Crystal, Space group, Case, Method, Remark, Result
Al1 Cu1 Ga1, F-43m, -, r2SCAN meta-GGA, -, energy of formation -0.17 eV per atom
Ca4ZnHg3As4, P1, -, DFT (PBEsol), -, energy of formation -0.73 eV per atom
Br2 Cl1 Y1, C2/m, "(001) biaxial strain, ε = +1.5%", rVV10, -, lowest optical phonon at the zone centre (negative if imaginary) 39.73 cm⁻¹
Al2 As1 Ga2 N3, Cmm2, -, LAK, doubtful: it includes the strain energy of another functional's geometry, energy of formation -0.62 eV per atom